Relaxed structures from a DFT study of C on In's site in InAl3P4 (P-43m)

They can include metastable forms and reference structures, such as a clean host or a free molecule. Learned potentials proposed many of the starting structures, and made any amorphous part.

A periodic cell (Al18CIn5P24, charge +1), relaxed in r2SCAN with forces of up to 0.36 eV/Å left:
48
Lattice="-5.5794 -5.5794 5.5794 -5.5794 5.5794 5.5794 -5.5794 0 -11.1589" pbc="T T T"
Al -8.294 0.093 -8.423
P -7.086 1.528 -6.981
Al -8.445 -2.862 -5.652
In -5.618 -0.001 -5.535
Al -8.455 2.894 -5.517
P -10.019 -4.412 -4.447
P -7.104 -1.533 -4.147
P -12.656 -1.426 -4.072
P -9.695 1.446 -4.117
Al -11.217 -2.87 -2.863
Al -11.102 2.9 -2.892
Al -8.369 -0.04 -2.785
Al -5.562 2.761 -2.773
Al -2.709 -0.046 -2.697
P -7.077 -4.167 -1.523
P -9.706 -1.553 -1.516
P -4.158 -1.446 -1.453
P -12.587 1.537 -1.546
P -9.715 4.155 -1.45
P -7.04 1.426 -1.438
P -15.578 -1.117 -1.153
In -11.147 -0.004 -0.093
Al -8.37 -2.85 -0.003
Al -8.369 2.791 -0.002
In -5.587 -0.004 0.084
P -1.154 -1.114 1.148
P -12.582 -1.44 1.445
P -9.697 1.425 1.433
P -7.017 4.157 1.438
P -9.656 -4.168 1.524
P -7.03 -1.552 1.509
P -4.156 1.54 1.544
Al -14.026 -0.037 2.692
Al -8.368 -0.04 2.78
Al -11.178 2.759 2.765
Al -5.515 -2.867 2.854
Al -5.638 2.904 2.889
P -9.629 -1.539 4.139
P -4.072 -1.428 4.064
P -7.039 1.443 4.113
P -6.723 -4.406 4.437
In -11.109 0 5.526
Al -8.277 2.898 5.506
C -5.586 -5.563 5.576
In -5.573 0.001 5.575
Al -8.293 -2.862 5.653
P -9.642 1.532 6.975
Al -8.44 0.087 8.414

A periodic cell (Al18CIn5P24, charge -1), relaxed in r2SCAN with forces of up to 0.23 eV/Å left:
48
Lattice="-5.5794 -5.5794 5.5794 -5.5794 5.5794 5.5794 -5.5794 0 -11.1589" pbc="T T T"
Al -8.33 -0.021 -8.382
P -7.106 1.53 -7.002
C -10.666 -5.08 -6.064
Al -8.405 -2.821 -5.634
In -5.591 0.054 -5.554
Al -8.501 2.92 -5.549
P -9.916 -4.333 -4.565
P -7.057 -1.468 -4.144
P -12.63 -1.43 -4.094
P -9.732 1.483 -4.099
Al -11.208 -2.922 -2.93
Al -5.587 -2.788 -2.801
Al -8.381 -0.013 -2.802
Al -5.549 2.762 -2.768
Al -11.251 2.87 -2.847
Al -2.646 -0.03 -2.648
P -7.084 -4.177 -1.545
P -9.707 -1.573 -1.543
P -12.599 1.462 -1.484
P -9.747 4.152 -1.472
P -4.13 -1.444 -1.425
P -7.046 1.444 -1.438
P -15.501 -1.013 -1.231
In -11.161 -0.058 -0.075
Al -8.347 -2.827 -0.012
Al -8.403 2.803 -0.009
In -5.553 0.046 0.075
P -1.395 -1.325 1.369
P -9.715 1.416 1.434
P -7.039 4.124 1.448
P -9.613 -4.153 1.539
P -12.592 -1.476 1.456
P -7.021 -1.486 1.47
P -4.126 1.544 1.573
Al -14.07 -0.032 2.634
Al -5.536 -2.834 2.828
Al -8.353 -0.015 2.796
Al -5.609 2.934 2.931
P -9.603 -1.555 4.147
P -4.121 -1.426 4.114
P -7.059 1.48 4.146
P -6.596 -4.336 4.353
In -11.143 -0.048 5.524
Al -8.222 -2.913 5.644
In -5.585 0.017 5.582
Al -8.334 2.857 5.655
P -9.72 1.454 6.983
Al -8.426 0.046 8.393

A periodic cell (Al18CIn5P24, atomic moments summing to 0.5 μB), relaxed in r2SCAN with forces of up to 0.30 eV/Å left:
48
Lattice="-5.5794 -5.5794 5.5794 -5.5794 5.5794 5.5794 -5.5794 0 -11.1589" pbc="T T T"
P -6.782 -1.074 -9.944
Al -8.302 0.054 -8.399
P -9.656 -1.437 -7.072
P -7.029 1.454 -6.977
Al -8.466 -2.897 -5.652
In -11.138 0.004 -5.582
Al -8.414 2.855 -5.62
In -5.586 -0.048 -5.525
C -11.389 -5.333 -5.332
P -10.07 -4.356 -4.363
P -7.116 -1.554 -4.138
P -12.608 -1.435 -4.105
P -9.673 1.462 -4.131
Al -11.102 2.905 -2.896
Al -11.205 -2.849 -2.821
Al -8.37 -0.028 -2.785
Al -5.559 2.767 -2.775
Al -2.678 -0.06 -2.658
P -12.595 1.52 -1.562
P -7.097 -4.177 -1.522
P -9.696 -1.527 -1.484
P -4.144 -1.485 -1.462
P -7.012 1.407 -1.427
P -9.686 4.111 -1.432
P -15.388 -1.306 -1.324
In -11.162 0.004 -0.076
Al -8.369 -2.85 0.016
Al -8.333 2.774 0.022
In -5.572 -0.063 0.071
P -12.596 -1.461 1.432
P -9.692 1.418 1.443
P -9.64 -4.188 1.545
P -7.021 -1.577 1.543
P -4.141 1.462 1.499
P -6.982 4.133 1.469
Al -14.054 -0.059 2.683
Al -8.351 -0.033 2.801
Al -11.183 2.742 2.77
Al -5.499 -2.904 2.896
Al -5.516 2.86 2.866
P -9.648 -1.511 4.147
P -7.009 1.459 4.111
P -6.784 -4.357 4.512
Al -8.256 2.897 5.53
In -11.118 0.014 5.554
Al -8.317 -2.843 5.655
P -9.612 1.509 7.003
Al -8.406 -0.012 8.402

A periodic cell (Al36CIn11P48, charge +1), relaxed in r2SCAN with forces of up to 0.14 eV/Å left:
96
Lattice="5.5794 11.1589 5.5794 5.5794 5.5794 -11.1589 -5.5794 11.1589 -5.5794" pbc="T T T"
Al 0.063 14.045 -14.034
P 1.454 15.306 -12.604
C 5.578 5.597 -11.157
In -0.006 11.182 -11.156
In 0.005 16.772 -11.152
Al 2.784 19.525 -11.179
Al 2.869 8.305 -11.095
Al 2.797 13.972 -11.149
P 4.125 9.738 -9.699
P 1.454 12.642 -9.696
P -1.448 15.308 -9.708
P 4.128 15.316 -9.696
P 1.461 18.217 -9.694
P 4.138 20.853 -9.716
Al 2.872 5.658 -8.453
Al 5.529 8.299 -8.457
Al 2.783 11.186 -8.355
Al 0.01 13.993 -8.361
Al 5.577 13.968 -8.371
Al 2.822 22.347 -8.397
Al -0.038 8.414 -8.339
Al -2.874 11.236 -8.289
Al 2.789 16.766 -8.349
Al 5.598 19.535 -8.346
P 7.016 9.642 -7.106
P 4.164 23.847 -7.11
P 4.119 7.063 -7.025
P 1.452 9.728 -7.028
P -1.447 12.643 -7.04
P 4.122 12.646 -7.029
P 1.444 15.335 -6.998
P 7.025 15.31 -7.03
P 4.105 18.238 -7.009
P 7.088 20.818 -6.989
P 1.472 20.91 -7.043
Al 2.821 2.834 -5.618
In 0.004 5.602 -5.586
Al 2.799 8.414 -5.568
In 0.007 11.192 -5.575
In 5.635 11.189 -5.622
Al -2.879 13.879 -5.631
Al 2.791 13.986 -5.566
Al 8.46 14.048 -5.639
In 5.569 16.772 -5.574
Al -2.873 8.464 -5.517
In -0.043 16.768 -5.525
Al 2.761 19.569 -5.546
P -4.425 12.332 -4.425
P 10.006 15.601 -4.428
P 7.118 12.692 -4.162
P 1.464 7.061 -4.126
P -1.442 9.725 -4.125
P 4.162 9.756 -4.135
P 1.465 12.638 -4.119
P -1.525 15.22 -4.145
P 4.117 15.33 -4.108
P 7.008 18.234 -4.101
P 4.053 20.924 -4.065
P 1.418 18.272 -4.043
Al -2.865 11.126 -2.867
Al -2.764 5.559 -2.763
Al 2.804 5.607 -2.796
Al 0.012 8.391 -2.781
Al 5.593 8.406 -2.788
Al 2.81 11.187 -2.791
Al -0.019 13.946 -2.794
Al 5.614 13.991 -2.82
Al 2.761 16.768 -2.758
Al 0.064 2.725 -2.711
Al -0.059 19.626 -2.699
P 1.459 4.159 -1.456
P -1.456 7.062 -1.456
P 4.13 7.068 -1.456
P 1.465 9.736 -1.452
P -1.509 12.603 -1.51
P 4.151 12.66 -1.476
P 7.096 15.344 -1.527
P -1.472 18.182 -1.471
P 1.446 15.272 -1.44
P 4.05 18.266 -1.417
P 1.154 21.178 -1.154
In 0.001 5.611 0
Al 2.79 8.39 0
In 0.007 11.192 0.007
In 5.585 11.194 -0.012
Al 2.814 13.954 0.02
In 0.001 16.748 0.001
P 4.131 9.734 1.447
P 7.057 12.654 1.427
P 1.46 7.057 1.46
P 1.518 12.619 1.518
P 4.171 15.24 1.509
P 1.474 18.18 1.472
Al 2.769 5.556 2.767
Al 2.871 11.132 2.872
P 4.425 12.341 4.426

A periodic cell (Al36CIn11P48, charge -1), relaxed in r2SCAN with forces of up to 0.10 eV/Å left:
96
Lattice="5.5794 11.1589 5.5794 5.5794 5.5794 -11.1589 -5.5794 11.1589 -5.5794" pbc="T T T"
Al 2.783 11.157 -13.936
P 4.113 12.64 -12.617
P 1.419 15.29 -12.65
P 4.078 23.799 -12.581
Al 2.782 13.996 -11.179
In -0.001 16.777 -11.194
In 5.583 16.786 -11.153
Al 2.785 19.526 -11.189
Al 2.929 8.244 -11.111
In 0.032 11.135 -11.147
In 5.569 22.355 -11.143
P 4.133 9.731 -9.709
P 7.034 12.639 -9.689
P 1.47 12.65 -9.71
P -1.448 15.316 -9.727
P 4.131 15.313 -9.701
P 1.457 18.212 -9.705
P 4.131 20.847 -9.707
P 7.011 23.801 -9.661
P 7.099 18.174 -9.607
Al 5.548 8.242 -8.523
Al 2.791 11.182 -8.372
Al 8.366 11.159 -8.367
Al 0.025 14.008 -8.379
Al 2.799 16.77 -8.355
Al 2.788 22.309 -8.363
Al 5.474 25.16 -8.413
Al -0.022 8.384 -8.348
Al -2.822 11.228 -8.332
Al 5.596 13.987 -8.348
Al 5.602 19.531 -8.337
Al 8.505 16.722 -8.215
P 4.09 7.037 -7.077
P 7.007 9.622 -7.13
P -1.423 12.672 -7.068
P 1.449 9.732 -7.04
P 4.12 12.644 -7.033
P 1.455 15.348 -6.999
P 7.06 15.281 -6.98
P 4.113 18.224 -6.998
P 7.121 20.791 -6.989
P 1.45 20.869 -7.016
P 4.135 23.75 -7.029
C -5.073 11.683 -6.079
Al 2.785 8.379 -5.604
In 5.588 11.125 -5.633
In -0.006 11.199 -5.592
Al -2.817 13.947 -5.631
Al 2.794 13.988 -5.562
In 5.596 16.763 -5.557
Al -2.941 8.522 -5.538
Al 8.408 13.992 -5.459
In -0.005 16.816 -5.515
Al 2.775 19.556 -5.526
P -4.326 12.435 -4.567
P 9.789 15.392 -4.212
P 1.444 7.062 -4.138
P -1.456 9.73 -4.137
P 4.12 9.708 -4.139
P 1.46 12.635 -4.119
P 7.01 12.581 -4.125
P -1.474 15.284 -4.136
P 4.11 15.328 -4.092
P 7.048 18.2 -4.073
P 4.105 20.899 -4.083
P 1.419 18.303 -4.001
Al -2.923 11.147 -2.933
Al 2.803 5.619 -2.811
Al -0.01 8.39 -2.793
Al 5.583 8.391 -2.79
Al 2.786 11.162 -2.79
Al 5.567 13.944 -2.786
Al -0.023 13.954 -2.791
Al 8.401 16.651 -2.832
Al 0.046 2.779 -2.746
Al 2.754 16.773 -2.74
Al -0.042 19.684 -2.622
P 1.479 4.184 -1.479
P 4.124 7.072 -1.452
P -1.527 12.595 -1.529
P 6.997 15.304 -1.452
P 1.445 9.721 -1.446
P 4.101 12.626 -1.447
P 1.432 15.272 -1.422
P 4.02 18.299 -1.412
P 1.248 21.321 -1.24
In 0.009 5.608 -0.01
Al 2.788 8.395 0.018
In 5.583 11.19 0.012
Al 2.786 13.949 0.044
Al 8.372 13.964 -0.024
In 5.524 16.78 -0.002
P 7.051 12.656 1.436
P 4.129 9.728 1.472
P 4.134 15.276 1.491
P 4.559 12.429 4.344

A periodic cell (Al36CIn11P48, atomic moments summing to 0.5 μB), relaxed in r2SCAN with forces of up to 0.20 eV/Å left:
96
Lattice="5.5794 11.1589 5.5794 5.5794 5.5794 -11.1589 -5.5794 11.1589 -5.5794" pbc="T T T"
P 1.064 17.984 -15.505
Al 0.056 14.07 -14.061
Al 2.671 16.701 -14.051
P 4.055 18.166 -12.679
P 4.113 12.636 -12.619
P 1.444 15.302 -12.599
In 5.57 11.192 -11.151
Al -2.768 13.958 -11.177
Al 2.784 13.959 -11.152
Al 2.788 19.52 -11.178
Al 2.83 8.348 -11.099
In -0.012 16.766 -11.148
C 5.304 5.867 -10.879
P 4.106 9.755 -9.685
P 1.438 12.631 -9.702
P -1.464 15.3 -9.7
P 4.129 15.298 -9.708
P 1.459 18.209 -9.695
P 4.149 20.845 -9.722
Al 2.833 5.647 -8.401
Al -0.032 8.386 -8.354
Al 5.517 8.352 -8.4
Al -0.023 13.955 -8.359
Al 5.581 13.96 -8.371
Al 2.783 16.739 -8.364
Al 5.612 19.517 -8.369
Al 2.833 22.34 -8.398
Al 2.764 11.186 -8.348
P 7.022 9.675 -7.07
P -1.493 12.606 -7.052
P 4.168 23.854 -7.123
P 4.1 7.076 -7
P 1.432 9.725 -7.022
P 4.123 12.636 -7.032
P 1.439 15.289 -7.026
P 7.03 15.3 -7.03
P 4.122 18.204 -7.046
P 7.078 20.831 -7.021
P 1.481 20.901 -7.043
P 9.936 17.983 -6.649
In 0.016 5.561 -5.566
Al 2.78 8.419 -5.553
In -0.024 11.188 -5.571
In 5.636 11.208 -5.596
Al -2.921 13.85 -5.622
Al 2.788 13.963 -5.572
Al 8.495 14.074 -5.638
In -0.048 16.715 -5.559
In 5.577 16.764 -5.572
Al 2.783 19.526 -5.579
In 5.582 22.338 -5.616
P 9.938 15.679 -4.354
P 7.147 12.698 -4.164
P 1.448 7.061 -4.114
P -1.48 9.704 -4.149
P 4.158 9.756 -4.126
P 1.456 12.626 -4.117
P -1.539 15.199 -4.148
P 4.135 15.289 -4.123
P 1.447 18.18 -4.119
P 7.012 18.226 -4.1
P 4.11 20.882 -4.139
Al -2.773 5.567 -2.788
Al 2.792 5.606 -2.787
Al -0.014 8.401 -2.788
Al 5.595 8.402 -2.783
Al 2.805 11.183 -2.782
Al -0.026 13.938 -2.79
Al 5.627 13.966 -2.814
Al -2.793 16.724 -2.8
Al 2.784 16.726 -2.782
Al 0.058 2.692 -2.674
Al 0.077 19.577 -2.738
Al 2.735 22.257 -2.746
P 4.129 7.062 -1.453
P 1.462 9.725 -1.45
P 4.157 12.643 -1.469
P 7.087 15.309 -1.493
P -1.436 18.203 -1.491
P 1.449 4.156 -1.448
P 1.45 15.26 -1.44
P 4.109 18.182 -1.44
P 1.332 20.995 -1.331
Al 2.738 19.581 -0.065
Al 2.803 8.397 0.015
In 0.006 11.189 0.002
In 5.593 11.18 0.007
Al 2.819 13.942 0.024
In 0.008 16.759 -0.005
P 1.488 18.206 1.442
P 1.466 7.053 1.462
P 4.167 9.705 1.474
P 1.539 12.588 1.518
P 7.07 12.615 1.462
P 4.172 15.217 1.526
Al 2.905 11.119 2.905

A periodic cell (Al18CIn5P24, charge -1), relaxed in r2SCAN with forces of up to 0.10 eV/Å left:
48
Lattice="-5.5794 -5.5794 5.5794 -5.5794 5.5794 5.5794 -5.5794 0 -11.1589" pbc="T T T"
P -7.075 1.457 -7.042
Al -8.464 -2.923 -5.65
In -5.601 -0.035 -5.59
Al -8.463 2.862 -5.612
P -9.953 -4.392 -4.405
P -7.089 -1.545 -4.175
P -9.702 1.426 -4.163
Al -11.194 -2.925 -2.92
Al -11.153 2.863 -2.924
Al -8.374 -0.053 -2.829
Al -5.564 2.749 -2.821
Al -2.684 -0.036 -2.713
P -9.713 -1.556 -1.551
P -12.594 1.465 -1.55
P -7.078 -4.182 -1.528
P -4.122 -1.488 -1.481
P -7.03 1.402 -1.477
P -9.711 4.104 -1.487
In -11.155 -0.048 -0.094
Al -8.371 -2.839 -0.031
In -5.571 -0.048 0.026
Al -8.366 2.76 -0.03
P -12.612 -1.48 1.415
P -9.71 1.407 1.415
P -7.022 4.113 1.422
P -9.661 -4.181 1.468
P -7.021 -1.552 1.483
P -4.135 1.472 1.48
Al -14.05 -0.035 2.648
Al -2.694 -0.004 2.669
Al -8.364 -0.053 2.76
Al -11.18 2.748 2.758
Al -5.544 -2.922 2.857
Al -5.585 2.862 2.859
P -4.073 -1.473 4.046
P -9.644 -1.547 4.107
P -7.034 1.423 4.098
P -6.782 -4.395 4.344
P -4.361 4.348 4.327
In -11.122 -0.032 5.524
In -5.573 -0.05 5.542
Al -8.269 2.858 5.549
C -5.576 5.549 5.547
Al -8.268 -2.921 5.578
P -6.784 4.346 6.754
P -7.074 -1.474 7.041
P -9.659 1.46 6.981
Al -8.461 -0.012 8.416

A periodic cell (Al18CIn5P24, atomic moments summing to 0.4 μB), relaxed in r2SCAN with forces of up to 0.13 eV/Å left:
48
Lattice="-5.5794 -5.5794 5.5794 -5.5794 5.5794 5.5794 -5.5794 0 -11.1589" pbc="T T T"
Al -8.292 0.107 -8.438
P -7.099 1.552 -6.987
Al -8.466 -2.834 -5.641
In -5.624 0.04 -5.541
Al -8.477 2.94 -5.542
P -9.993 -4.341 -4.406
P -7.114 -1.483 -4.144
P -9.71 1.492 -4.121
Al -11.229 -2.839 -2.87
Al -11.133 2.946 -2.895
Al -5.611 -2.763 -2.8
Al -8.381 0.012 -2.786
Al -2.707 0.017 -2.688
P -7.09 -4.117 -1.512
P -9.725 -1.499 -1.52
P -12.596 1.569 -1.534
P -4.15 -1.405 -1.449
P -7.041 1.473 -1.44
P -9.724 4.189 -1.446
In -11.165 0.034 -0.077
Al -8.379 -2.783 -0.001
Al -8.376 2.833 0.002
In -5.587 0.035 0.075
P -1.191 -1.115 1.18
P -12.606 -1.403 1.45
P -9.718 1.476 1.442
P -7.027 4.191 1.448
P -9.666 -4.117 1.512
P -7.031 -1.499 1.517
P -4.155 1.567 1.534
Al -14.051 0.02 2.688
Al -11.147 -2.764 2.801
Al -8.372 0.014 2.783
Al -5.532 -2.836 2.876
Al -5.618 2.945 2.897
P -9.639 -1.484 4.14
P -4.08 -1.382 4.071
P -7.047 1.492 4.124
P -6.766 -4.34 4.407
In -11.127 0.038 5.537
Al -8.283 2.938 5.544
C -5.595 -5.526 5.583
Al -8.289 -2.832 5.641
In -5.586 0.032 5.581
P -9.663 1.554 6.991
P -7.094 -1.383 7.091
Al -8.467 0.109 8.444
P -9.989 -1.121 9.975

A periodic cell (Al18CIn5P24, charge +1), relaxed in HSE06:
48
Lattice="-5.5794 -5.5794 5.5794 -5.5794 5.5794 5.5794 -5.5794 0 -11.1589" pbc="T T T"
Al -8.286 0.092 -8.431
P -7.093 1.528 -6.979
Al -8.448 -2.864 -5.664
In -5.625 -0.001 -5.535
Al -8.459 2.901 -5.519
P -10.011 -4.405 -4.439
P -7.109 -1.539 -4.15
P -12.662 -1.417 -4.066
P -9.699 1.448 -4.121
Al -11.229 -2.872 -2.865
Al -11.104 2.908 -2.897
Al -8.37 -0.039 -2.788
Al -5.561 2.76 -2.771
Al -2.709 -0.044 -2.698
P -12.584 1.538 -1.553
P -7.076 -4.168 -1.525
P -9.708 -1.558 -1.522
P -4.16 -1.442 -1.449
P -7.034 1.417 -1.434
P -9.719 4.154 -1.443
P -15.583 -1.115 -1.148
In -11.149 -0.007 -0.101
Al -8.368 -2.851 -0.002
Al -8.367 2.787 -0.002
In -5.584 -0.007 0.093
P -1.151 -1.111 1.14
P -12.577 -1.441 1.442
P -9.701 1.417 1.428
P -7.015 4.156 1.437
P -9.66 -4.17 1.52
P -7.026 -1.559 1.516
P -4.152 1.538 1.545
Al -14.026 -0.043 2.693
Al -8.366 -0.039 2.781
Al -11.175 2.759 2.763
Al -5.508 -2.873 2.859
Al -5.631 2.908 2.89
P -9.626 -1.54 4.143
P -4.072 -1.418 4.059
P -7.036 1.447 4.115
P -6.727 -4.406 4.437
In -11.11 -0.001 5.526
Al -8.276 2.901 5.511
C -5.581 -5.55 5.58
In -5.576 -0.002 5.574
Al -8.288 -2.863 5.659
P -9.643 1.528 6.972
Al -8.45 0.09 8.423

A periodic cell (Al18CIn5P24, net moment 1 μB), relaxed in HSE06 with forces of up to 0.22 eV/Å left:
48
Lattice="-5.5794 -5.5794 5.5794 -5.5794 5.5794 5.5794 -5.5794 0 -11.1589" pbc="T T T"
P -6.779 -1.079 -9.948
Al -8.288 0.057 -8.399
P -9.654 -1.431 -7.081
P -7.018 1.461 -6.975
Al -8.48 -2.9 -5.652
In -11.137 -0.003 -5.585
Al -8.415 2.859 -5.626
In -5.59 -0.049 -5.517
C -11.404 -5.326 -5.32
P -10.07 -4.37 -4.364
P -7.117 -1.566 -4.142
P -12.611 -1.435 -4.103
P -9.677 1.464 -4.14
Al -11.104 2.905 -2.896
Al -11.199 -2.85 -2.83
Al -8.378 -0.035 -2.793
Al -5.566 2.766 -2.77
Al -2.683 -0.057 -2.656
P -12.604 1.521 -1.563
P -7.094 -4.177 -1.524
P -9.702 -1.53 -1.479
P -4.147 -1.485 -1.452
P -7.021 1.398 -1.43
P -9.692 4.116 -1.429
P -15.393 -1.292 -1.315
In -11.163 0.014 -0.081
Al -8.368 -2.853 0.018
Al -8.329 2.779 0.02
In -5.572 -0.056 0.079
P -12.59 -1.461 1.424
P -9.683 1.415 1.442
P -9.648 -4.187 1.545
P -7.013 -1.581 1.542
P -4.127 1.466 1.498
P -6.979 4.138 1.472
Al -14.051 -0.061 2.681
Al -8.341 -0.033 2.806
Al -11.177 2.739 2.768
Al -5.504 -2.909 2.907
Al -5.503 2.868 2.863
P -9.651 -1.509 4.147
P -6.995 1.465 4.109
P -6.785 -4.369 4.513
Al -8.252 2.893 5.535
Al -8.31 -2.841 5.646
In -11.12 0.019 5.552
P -9.62 1.51 7.005
Al -8.415 -0.018 8.403

A periodic cell (Al18CIn5P24, charge -1), relaxed in HSE06 with forces of up to 0.12 eV/Å left:
48
Lattice="-5.5794 -5.5794 5.5794 -5.5794 5.5794 5.5794 -5.5794 0 -11.1589" pbc="T T T"
Al -8.323 -0.049 -8.395
P -7.135 1.524 -7.013
C -10.664 -5.074 -6.069
Al -8.409 -2.819 -5.64
In -5.602 0.062 -5.563
Al -8.499 2.933 -5.548
P -9.917 -4.327 -4.568
P -7.057 -1.467 -4.149
P -12.642 -1.439 -4.087
P -9.73 1.491 -4.1
Al -11.219 -2.935 -2.928
Al -11.259 2.871 -2.853
Al -5.588 -2.78 -2.796
Al -8.378 -0.007 -2.804
Al -5.535 2.759 -2.77
Al -2.643 -0.034 -2.639
P -7.089 -4.18 -1.552
P -9.705 -1.579 -1.559
P -12.587 1.459 -1.475
P -9.76 4.147 -1.468
P -4.125 -1.449 -1.41
P -7.031 1.442 -1.438
P -15.503 -1.008 -1.233
In -11.155 -0.069 -0.078
Al -8.347 -2.824 -0.017
Al -8.406 2.795 -0.014
In -5.54 0.049 0.086
P -1.368 -1.316 1.353
P -9.726 1.417 1.433
P -7.048 4.12 1.445
P -9.605 -4.164 1.532
P -12.588 -1.475 1.468
P -7.016 -1.487 1.468
P -4.114 1.543 1.594
Al -14.084 -0.035 2.633
Al -5.524 -2.832 2.825
Al -8.349 -0.009 2.789
Al -5.611 2.94 2.933
P -9.594 -1.551 4.148
P -4.136 -1.41 4.129
P -7.066 1.49 4.15
P -6.592 -4.327 4.346
In -11.149 -0.052 5.52
Al -8.223 -2.925 5.648
In -5.601 0.023 5.597
Al -8.325 2.863 5.675
P -9.723 1.442 6.974
Al -8.426 0.051 8.4

A periodic cell (Al18CIn5P24, charge +1), relaxed in DD-RSH-CAM:
48
Lattice="-5.5794 -5.5794 5.5794 -5.5794 5.5794 5.5794 -5.5794 0 -11.1589" pbc="T T T"
Al -8.285 0.093 -8.431
P -7.095 1.531 -6.98
Al -8.45 -2.865 -5.665
In -5.625 -0.002 -5.534
Al -8.46 2.902 -5.518
P -10.012 -4.406 -4.44
P -7.113 -1.543 -4.148
P -12.665 -1.418 -4.063
P -9.697 1.449 -4.119
Al -11.229 -2.873 -2.866
Al -11.104 2.91 -2.899
Al -8.37 -0.039 -2.788
Al -5.561 2.76 -2.77
Al -2.708 -0.043 -2.697
P -12.586 1.541 -1.556
P -7.079 -4.166 -1.528
P -9.705 -1.563 -1.526
P -4.158 -1.444 -1.452
P -7.036 1.419 -1.435
P -9.717 4.153 -1.445
P -15.583 -1.114 -1.148
In -11.149 -0.007 -0.104
Al -8.368 -2.851 -0.002
Al -8.367 2.788 -0.002
In -5.585 -0.008 0.094
P -1.151 -1.11 1.14
P -12.578 -1.442 1.444
P -9.699 1.419 1.43
P -7.016 4.155 1.439
P -9.657 -4.168 1.523
P -7.029 -1.562 1.52
P -4.151 1.541 1.549
Al -14.028 -0.043 2.691
Al -8.366 -0.04 2.782
Al -11.175 2.759 2.763
Al -5.507 -2.875 2.86
Al -5.631 2.909 2.892
P -9.622 -1.544 4.141
P -4.069 -1.42 4.055
P -7.038 1.449 4.113
P -6.726 -4.406 4.437
In -11.108 -0.002 5.524
Al -8.275 2.903 5.511
C -5.581 -5.55 5.579
In -5.576 -0.002 5.574
Al -8.286 -2.864 5.66
P -9.64 1.531 6.973
Al -8.451 0.09 8.424

A periodic cell (Al18CIn5P24, net moment 1 μB), relaxed in DD-RSH-CAM with forces of up to 0.22 eV/Å left:
48
Lattice="-5.5794 -5.5794 5.5794 -5.5794 5.5794 5.5794 -5.5794 0 -11.1589" pbc="T T T"
P -6.78 -1.08 -9.946
Al -8.287 0.058 -8.4
P -9.65 -1.432 -7.085
P -7.02 1.463 -6.975
Al -8.482 -2.901 -5.653
In -11.136 -0.003 -5.585
Al -8.417 2.862 -5.629
In -5.59 -0.051 -5.515
C -11.403 -5.326 -5.319
P -10.07 -4.368 -4.362
P -7.122 -1.569 -4.14
P -12.613 -1.436 -4.101
P -9.675 1.467 -4.139
Al -11.103 2.906 -2.896
Al -11.2 -2.85 -2.83
Al -8.379 -0.034 -2.793
Al -5.566 2.767 -2.77
Al -2.682 -0.059 -2.655
P -12.607 1.525 -1.568
P -7.098 -4.175 -1.527
P -9.699 -1.534 -1.482
P -4.146 -1.487 -1.455
P -7.023 1.399 -1.431
P -9.689 4.114 -1.43
P -15.397 -1.288 -1.313
In -11.163 0.014 -0.084
Al -8.368 -2.854 0.018
Al -8.328 2.78 0.021
In -5.572 -0.058 0.081
P -12.593 -1.462 1.424
P -9.681 1.416 1.443
P -9.646 -4.185 1.549
P -7.016 -1.585 1.547
P -4.125 1.467 1.5
P -6.979 4.137 1.475
Al -14.052 -0.062 2.68
Al -8.341 -0.033 2.807
Al -11.178 2.738 2.767
Al -5.502 -2.91 2.909
Al -5.5 2.869 2.864
P -9.648 -1.513 4.145
P -6.996 1.467 4.107
P -6.786 -4.368 4.512
Al -8.252 2.895 5.534
Al -8.309 -2.842 5.646
In -11.118 0.019 5.55
P -9.616 1.513 7.007
Al -8.416 -0.021 8.404

A periodic cell (Al18CIn5P24, charge -1), relaxed in DD-RSH-CAM with forces of up to 0.12 eV/Å left:
48
Lattice="-5.5794 -5.5794 5.5794 -5.5794 5.5794 5.5794 -5.5794 0 -11.1589" pbc="T T T"
Al -8.32 -0.048 -8.397
P -7.138 1.526 -7.015
C -10.662 -5.072 -6.071
Al -8.41 -2.821 -5.643
In -5.603 0.062 -5.562
Al -8.5 2.932 -5.547
P -9.918 -4.328 -4.567
P -7.062 -1.47 -4.148
P -12.647 -1.441 -4.082
P -9.729 1.492 -4.097
Al -11.22 -2.936 -2.928
Al -11.26 2.874 -2.856
Al -5.589 -2.78 -2.796
Al -8.377 -0.006 -2.803
Al -5.535 2.759 -2.77
Al -2.644 -0.035 -2.637
P -7.092 -4.177 -1.554
P -9.702 -1.583 -1.563
P -12.588 1.462 -1.478
P -9.759 4.145 -1.471
P -4.123 -1.452 -1.41
P -7.033 1.444 -1.438
P -15.503 -1.01 -1.233
In -11.154 -0.071 -0.079
Al -8.347 -2.824 -0.016
Al -8.406 2.796 -0.014
In -5.54 0.048 0.088
P -1.36 -1.308 1.345
P -9.726 1.419 1.434
P -7.05 4.119 1.447
P -9.602 -4.163 1.535
P -12.591 -1.477 1.471
P -7.017 -1.491 1.473
P -4.112 1.546 1.599
Al -14.085 -0.035 2.634
Al -5.521 -2.834 2.826
Al -8.35 -0.008 2.789
Al -5.612 2.939 2.934
P -9.589 -1.555 4.145
P -4.132 -1.41 4.125
P -7.069 1.492 4.15
P -6.593 -4.328 4.347
In -11.149 -0.054 5.518
Al -8.223 -2.926 5.648
In -5.601 0.021 5.597
Al -8.322 2.865 5.676
P -9.721 1.444 6.973
Al -8.427 0.053 8.401
